With DFT-r2SCAN, we obtain for the point defect Li_Ge in Heusler MnCo2Ge (1 in 8) a ΔE_sub of 2.15 eV.

Calculations on the point defect I_Se (5-fold site) in barium triselenide (Cmcm) (1 in 24) with SevenNet-0 (machine-learned potential) yield a ΔE_sub of -0.63 eV.

Calculations on the point defect Co_Ir (site 3 of 3) in VCr4Ir5 (P4/mmm) (10% Co) with DFT-r2SCAN yield a cell parameter a of 2.654 angstrom, a lattice constant c of 18.25 angstrom, a mean distance between the dopant and its 12 nearest neighbours of 2.596 angstrom and a volume change per atom of -1.558 %.

With DFT-r2SCAN, we obtain for the Ti4Rh5Al (110) surface (P4/mmm) (6.2 Å film) an E_vac − E_F of 4.36 eV.

Calculations on Hf4Zr2TiN7 (R3m) with DFT-PBEsol yield a K_0 of 277 GPa.

With MS-PBEl, we obtain for Zr6MnIn2 (P-62m) an electronic DOS in a window of about ±0.4 eV centered on the Fermi energy of 1.093 states/eV per atom.

With vdW-DF-C09, we obtain for the Rh2NiGe (110) surface (Fm-3m) (6.2 Å film) (remark: doubtful: it includes the strain energy of another functional's geometry) a surface energy σ of 2.07 J m-2.

Calculations on the CeRuSn (001) surface (C2/m) (19.2 Å film) with r2SCAN+SOC yield an E_vac − E_F of 4.12 eV.

Calculations on the L12 Pt3Ag (311) surface (4.8 Å film) with SOGGA yield an E_vac − E_F of 5.39 eV.

Calculations on the point defect V_Sc⁰ in Sc2IrAl (Fm-3m) (32-atom cell, from the pure elements) with DFT-r2SCAN yield a ΔE_f of 0.88 eV.

Calculations on the Nb2VC2 (001) surface (C2/m) (22.1 Å film) with DFT-PBEsol yield a surface energy σ of 2.87 J m-2.

With DFT-r2SCAN, we obtain for Ca substituting for Ta in L12 TaCo3 (Pm-3m) (1 in 8) an electronic DOS in a window of about ±0.4 eV centered on the Fermi energy of 0.943 states/eV per atom.